Computed values

With r2SCAN meta-GGA, we obtain for Y4CoAl in F-43m, no. 216 a DOS(E_F) of 0.58 per eV per atom.
Calculations on Tl3As2F9 in P-3m1, no. 164 with r2SCAN shifted to the HSE06 gap yield a long-wavelength refractive index of 1.76, a clamped-ion dielectric permittivity ε(∞) of 3.10, a refractive index at 589 nm of 1.80, a long-wavelength Δn of 0.028, an optical birefringence at 589 nm of 0.037 and a ν_d of 26.
Calculations on Li2C2O2N8·4H2O in P-1, no. 2 with r2SCAN+rVV10 yield a ratio of bulk modulus to shear modulus of 2.44, a longitudinal sound velocity v_L of 4.95 km s⁻¹, a shear wave velocity of 2.54 km s⁻¹, a v_m of 2.85 km s⁻¹, a Debye characteristic temperature of 412 K and a lower limit of lattice thermal conductivity of 1.3 W m⁻¹ K⁻¹.
With HSE06 hybrid DFT, we obtain for CaAl2Si3O10·3H2O in Cc, no. 9 a computed direct gap E_g^dir of 6.93 eV and a computed SOC-corrected band gap of 6.93 eV.
With r2SCAN+rVV10, we obtain for RbYMnSe3 in Cmcm, no. 63 a V_zz(Rb) of 1.45 ×10²¹ V/m², an asymmetry parameter of the electric field gradient at Rb of 0.36, an unsigned quadrupole coupling constant (QCC) of Rb of 4.67 MHz, a maximum rubidium nuclear quadrupole resonance (NQR) frequency of 2.38 MHz, a V_zz(Y) of 3.51 ×10²¹ V/m² and an asymmetry parameter of the electric field gradient at Y of 0.38.
With r2SCAN meta-GGA, we obtain for Na3Zn2RuO6 in C2/m, no. 12 a hole effective mass along the b axis of 2.1 m_e, an effective mass of holes at 2° to the a-axis of 3.0 m_e and a m* of holes at 2° from the normal to (001) of 42 m_e.
Calculations on CuAuSe3 in Pnma, no. 62 with r2SCAN meta-GGA yield a shear modulus of elasticity of 16.9 GPa, a Young modulus of 44.3 GPa, a Poisson coefficient of 0.31, a mass per unit volume of 7.17 g/cm3, a bulk modulus (K) of 35.6 GPa and a Ranganathan–Ostoja-Starzewski anisotropy index of 2.2.
Calculations on Ca2Pd4GeP3 in P-4m2 with r2SCAN meta-GGA yield a reflectance (λ = 450 nm) of 36 %, a reflectance (λ = 550 nm) of 58 %, a reflectance (λ = 633 nm) of 64 % and a reflectance (λ = 650 nm) of 65 %.
With r2SCAN meta-GGA, we obtain for Sr3Rh4Pb13 in Pm-3n, no. 223 a stiffness matrix element C11 of 107 GPa, a stiffness matrix element C12 of 39.4 GPa and a stiffness matrix element C44 of 21.1 GPa.
With r2SCAN meta-GGA, we obtain for TaFe in Pm-3m, no. 221 a Re(ε) at 633 nm of 6.5 and a dielectric loss factor ε″ at 633 nm wavelength of 25.
With r2SCAN+rVV10, we obtain for Cr2TiTe6 in C2/m (remark: metallic, and in good metals electrons carry most of the heat) a ratio of bulk modulus to shear modulus of 2.59, a longitudinal sound velocity v_L of 2.82 km s⁻¹, a shear wave velocity of 1.43 km s⁻¹, a v_m of 1.60 km s⁻¹, a Debye characteristic temperature of 158 K and a lower limit of lattice thermal conductivity of 0.35 W m⁻¹ K⁻¹.
With r2SCAN+rVV10, we obtain for RaThAs2 in R-3m, no. 166 a computed direct gap E_g^dir of 0.76 eV and a computed SOC-corrected band gap of 0.48 eV.
With r2SCAN+rVV10, we obtain for C24H16Cl2Cu2N2O2 in P-1 an in-plane electron effective mass of 6.9 m_e, an electron density-of-states effective mass of 5.1 m_e, an electron effective density of states (Nc) at 300 K of 2.9e+20 cm^-3, an energy of the next conduction band above the lowest one of 0.96 eV, a m_h* of 9.4 m_e and an in-plane hole mass of 6.3 m_e.
With r2SCAN meta-GGA, we obtain for Cu2Au2Zn in C2/m, no. 12 (remark: metallic, and in good metals electrons carry most of the heat) a ratio of bulk modulus to shear modulus of 5.08, a longitudinal sound velocity v_L of 3.72 km s⁻¹, a shear wave velocity of 1.47 km s⁻¹, a v_m of 1.66 km s⁻¹, a Debye characteristic temperature of 204 K and a lower limit of lattice thermal conductivity of 0.63 W m⁻¹ K⁻¹.
Calculations on CsMnS3 in P-1, no. 2 with r2SCAN+rVV10 yield a formation energy per atom of -0.94 eV per atom.
Calculations on C19H15O2P in P-1, no. 2 with r2SCAN+rVV10 shifted to the HSE06 gap yield an E_onset (direct absorption, α = 1/μm) of 3.36 eV, a computed offset of the absorption onset above the band gap of 0.03 eV, an E_onset (direct absorption, α = 10/μm) of 3.61 eV, a direct-transition absorption coefficient α(589 nm) of 0.00 per μm and an ideal solar cell efficiency η (thickness L = 0.5 μm, direct absorption) of 1.8 %.